Computed values

According to HSE06-D3(BJ)//r²SCAN+rVV10, the ligand transfer O* + BBr3 → O-BBr2* + Br*, which hands Br to a top Mo atom (originally bonded to 6 O) on bare (010) surface of α-MoO3 (cell area 1.29 nm²) (remark: not checked against measurements; a higher saddle may lie on the way; the saddle covers only a later part of the step; the slab may be too thin) has an ETS − E_separated reactants of 0.17 eV.
At the LC-ωPBE-D3(BJ)/SMD//B3LYP-D4 with no outer waters and a literature proton hydration energy level, the deprotonation of [MoO2(O2)(H2O)2] in water to give [MoO2(O2)(OH)]⁻, H2O and H⁺ (ligand, in any protonation state: peroxide) (remark: the same calculation in ωB97M-V/SMD missed its lab check; the method's mean absolute error on like measurements is 4.1 log units) shows an acid dissociation exponent at 25 °C of -4.1.
At the r²SCAN + Boltzmann transport level, CsCl-type IrAl(110) with an ordered adlayer of one H atom per primitive surface cell (primitive surface mesh) (remark: this method missed its lab check on pure metals; the layer's order was imposed; the layer has no moiré or disorder to scatter from) shows a drift-momentum loss fraction 1 − p on electron scattering (specular = 0) of 0.270, a direction-averaged (ρ − ρ_bulk)·d per surface of a thick film of 11.73 μΩ cm nm, a resistivity increase due to surface scattering times film thickness, per surface, for thick films carrying current along [001] of 2.19 μΩ cm nm and a resistivity increase due to surface scattering times film thickness, per surface, for thick films carrying current along [1-10] of 21.00 μΩ cm nm.
At the PBEsol ΔSCF on r²SCAN+rVV10 geometries level, a surface Ti atom (bonded to 5 N, and to O of the adsorbate; 0.1 Å below the adsorbate-free surface's top heavy atom) beside intact adsorbed iPrOH on bare (100) face of TiN (surface concentration Γ = 0.86 nm⁻²) (remark: its lab check passed, but had no case like this) shows a Ti 2p3/2 binding energy shift relative to the substrate peak of 0.13 eV.
At the rev-vdW-DF2 level, Ir(111) with adsorbed cyclo-C(CH3)CH2CH2CHCH (remark: this method missed its lab check) shows an E_f (vs. CH4(g), H2(g)) of 4.01 eV.
At the r²SCAN+rVV10 level, the reaction HfCl4 → HfCl3* + Cl* at a full inhibitor layer of (dimethylamino)trimethylsilane (bound by SiMe3(NMe2) → SiC3H9* + C2H6N*; 0.8 per nm²) on bare amorphous HfO2 surface (supercell area of 1.19 nm²) (remark: not checked against measurements; one patch of a glass that a learned potential made) shows a ΔE_rxn (separated reactants → adsorbed products) of -3.37 eV.
At the scalar-relativistic MP2 level, an isolated pair of neutral Sc and Cs atoms (lowest electronic state found, relative to the separate atoms) (remark: not checked against measurements) shows a V(r = 1.5 Å) of 32.20 eV, a V(r = 1.6 Å) of 23.08 eV, a V(r = 1.8 Å) of 11.77 eV, a V(r = 2 Å) of 6.016 eV, a V(r = 2.2 Å) of 3.163 eV and a V(r = 2.4 Å) of 1.829 eV.
At the PBE0-D3(BJ) on r²SCAN+rVV10 geometries level, the reaction B-O + HF → B-F + H-O of one molecule with one B-O bond in borophosphosilicate glass with three B and two P to 14 Si (modelled as Si28B6P4O75) (at one 1.36 Å bond picked as typical, with the attacked B bonded to 3 O, and the leaving O to 1 B and 1 Si at an angle of 124° to the bond) (remark: the glass is a bond-switching model; the attacked bond doesn't fully break) shows a computed Γ-point band gap of the cell at the transition state of 7.68 eV and a computed product-state energy gap of the cell at the Gamma point of 7.71 eV.